Simulation summary

formula, symmetry, system, method, result
ordered Hf₀.₅Zr₀.₅O₂, #7, "S_O, ferroelectric orthorhombic phase with alternating (001) planes of Hf and Zr, q = +2, at the O site neighboring 2 Hf at 2.04–2.13 Å and 1 Zr at 2.17 Å", r2SCAN, Bader charge of Zr (one atom 3.1 Å from the defect's centre) 2.67 e; Bader charge of O (mean over 2 atoms 3.1 Å from the defect's centre) -1.31 e; Bader charge of O (mean over 2 atoms 3.3 Å from the defect's centre) -1.33 e; Bader charge of O (one atom 4.0 Å from the defect's centre) -1.33 e; Bader charge of O (one atom 4.1 Å from the defect's centre) -1.35 e; Bader charge of O (one atom 4.3 Å from the defect's centre) -1.31 e
monoclinic ZrO₂, -, "F_O, defect charge +1, O site with CN = 3, host d(O–Zr) = 2.05–2.16 Å", r2SCAN, Bader charge of Zr (mean over 2 atoms 2.2 Å from the defect's centre) 2.67 e; Bader charge of Zr (one atom 2.3 Å from the defect's centre) 2.67 e; Bader charge of O (one atom 2.5 Å from the defect's centre) -1.36 e; Bader charge of O (one atom 2.6 Å from the defect's centre) -1.30 e; Bader charge of O (one atom 2.7 Å from the defect's centre) -1.30 e; Bader charge of O (mean over 3 atoms 2.8 Å from the defect's centre) -1.30 e